tetragonal La₃YSn₁₂ (space group P4/mmm, no. 123) / r2SCAN / G 25.1 GPa / Young's modulus (Y) 66.2 GPa / ν 0.32 / ρ 7.37 g/cm3 / bulk modulus under hydrostatic loading 60.2 GPa / AU 0.77
cubic YbNiCu₄ (space group F4̄3m, no. 216) / r2SCAN / G 43.0 GPa / Young's modulus (Y) 115 GPa / ν 0.34 / ρ 9.82 g/cm3 / bulk modulus under hydrostatic loading 121 GPa / AU 0.04
hexagonal cesium manganese iodide (space group P6₃/mmc, no. 194) / r2SCAN+U+rVV10 / G 5.4 GPa / Young's modulus (Y) 14.5 GPa / ν 0.35 / ρ 4.76 g/cm3 / bulk modulus under hydrostatic loading 15.6 GPa / AU 6.8
cubic Co₃Si₇ (space group Im3̄m, no. 229) / r2SCAN / G 121 GPa / Young's modulus (Y) 299 GPa / ν 0.23 / ρ 5.01 g/cm3 / bulk modulus under hydrostatic loading 185 GPa / AU 0.02